When In on Hf's site next to a vacancy of O in monoclinic HfO2 (P21/c) (on the O site with 3 Hf neighbours at a mean 2.08 Å, net spin 1 μB at charge 0 and 0 μB at charge -1) is calculated with DFT-HSE06 (remark: one charge is never the lowest (negative U); one vibration describes it poorly; such values missed their lab check), the electron–phonon coupling strength (Huang–Rhys factor) in charge state 0, from the geometry of charge state -1 is 71, the effective vibrational quantum ħΩ at charge 0 along the generalized coordinate Q between charge states 0 and -1 is 17 meV, the electron–phonon coupling strength (Huang–Rhys factor) in charge state -1, from the geometry of charge state 0 is 74, the effective vibrational quantum ħΩ at charge -1 along the generalized coordinate Q between charge states 0 and -1 is 18 meV and the luminescence band width at 0 K for capture of an electron by the defect with charge 0 is 0.44 eV. When a pair made of a Hf substitutional on Si and a vacancy on the O sublattice in alpha-quartz silicon(IV) oxide (P3_221, trigonal) (net spin moment: 0 μB for charge +2, 1 μB for charge +1, metastable defect configuration for charge +1) is calculated with DD-r2SCAN (remark: it has rearranged away from the named sites; one charge is never the lowest (negative U); an unsure charge correction; one vibration describes it poorly; such values missed their lab check), the electron–phonon coupling strength (Huang–Rhys factor) in charge state +2, from the geometry of charge state +1 is 63, the effective vibrational quantum ħΩ at charge +2 along the generalized coordinate Q between charge states +2 and +1 is 19 meV, the electron–phonon coupling strength (Huang–Rhys factor) in charge state +1, from the geometry of charge state +2 is 110, the effective vibrational quantum ħΩ at charge +1 along the generalized coordinate Q between charge states +2 and +1 is 18 meV and the PL band width W(0 K) for hole capture by the +1 state is 0.48 eV. When an As substitutional on Si in beta-trisilicon tetranitride (P6_3/m, hexagonal) (net spin moment: 1 μB for charge 0, 0 μB for charge -1, metastable defect configuration for charge -1) is calculated with DFT-r2SCAN (remark: one charge is never the lowest (negative U); one vibration describes it poorly; such values missed their lab check), the electron–phonon coupling strength (Huang–Rhys factor) in charge state 0, from the geometry of charge state -1 is 34, the effective vibrational quantum ħΩ at charge 0 along the generalized coordinate Q between charge states 0 and -1 is 35 meV, the electron–phonon coupling strength (Huang–Rhys factor) in charge state -1, from the geometry of charge state 0 is 30, the effective vibrational quantum ħΩ at charge -1 along the generalized coordinate Q between charge states 0 and -1 is 34 meV, the luminescence band width at 0 K for capture of an electron by the defect with charge 0 is 0.47 eV and the PL band width W(0 K) for hole capture by the -1 state is 0.55 eV.